Simulation summary

We ran harmonic transition-state theory on optB88-vdW//rev-vdW-DF2 on the elementary step Mo(N(CH3)2)4(ads) → Mo(N(CH3)2)3(ads) + N(CH3)2(ads) on an Mo(321) surface precovered by 10.8 O per nm² (surface cell area 1.67 nm²) (remark: the same calculation in rev-vdW-DF2 missed its lab check on clean surfaces' barriers; the layer rearranges into a higher form than its reference, and a lower one may exist; the barrier may be far too high, as the path may not begin at the reactant's lowest pose; may be too fast, as any rise to the separated fragments isn't counted) and found that its log10(kf/s⁻¹) at 200 °C is 6.5, its log10(kf/s⁻¹) at 300 °C is 7.6 and its log10(kf/s⁻¹) at 400 °C is 8.4. When the reaction Ir(CH2CHCH2)(CO)3* → Ir(CH2CHCH)(CO)3* + H* on Ir(111) precovered with 7.4 O per nm² (1.61 nm² cell) is calculated with harmonic transition-state theory on optB88-vdW//rev-vdW-DF2 (remark: the same calculation in rev-vdW-DF2 missed its lab check on clean surfaces' barriers; a ligand is bound by another atom than usual; an adsorbed state may be short-lived; the barrier may be far too high, as the path may not begin at the reactant's lowest pose; may be too fast, as any rise to the separated fragments isn't counted), the log10(kf/s⁻¹) at 200 °C is -0.6, the log10(kf/s⁻¹) at 300 °C is 1.9 and the log10(kf/s⁻¹) at 400 °C is 3.6.